First-principles data

Formula & Symmetry & Theory & Remark & Result \\
\hline
BaCaMgTe$_{3}$ & Cmcm & HSE06 + SOC & - & S$_{undoped}$(900 K) -398 uV/K \\
MgCd$_{3}$O$_{4}$ & Cmmm & r2SCAN + SOC & The undoped crystal's own electrons and holes change the coefficient by 10 μV/K or more up to 10¹⁸ per cm³ at 600 K and up to 10¹⁹ at 900 K, and the second set's often at heavier doping and lower temperature too. Those values, of which some even have their sign reversed, hang on the gap, and on giving electrons and holes the same relaxation time. r2SCAN usually makes a gap too narrow. HSE06 gives these bands a gap of 1.33 eV & S$_{c}$ (undoped, 300 K) -610 uV/K; S$_{c}$ (undoped, 600 K) -235 uV/K; S$_{c}$ (undoped, 900 K) -131 uV/K \\